DFT results

Cs5Nb2S4Br9 (Immm, No. 71) was studied in r²SCAN+rVV10, where its highest phonon frequency equals 589 cm-1, its mean phonon frequency equals 136 cm-1, its Debye temperature of the mean phonon frequency equals 262 K, its widest phonon gap equals 231 cm-1, its zero point energy equals 25.4 meV/atom and its isochoric specific heat at 298 K equals 0.278 J/(g K).